Simulation summary

rev-vdW-DF2 gives germanium difluoride (GeF2) (space group P2_12_12_1) (+3% uniaxial strain along [001]) a calculated direct gap E_g,dir of 4.378 eV.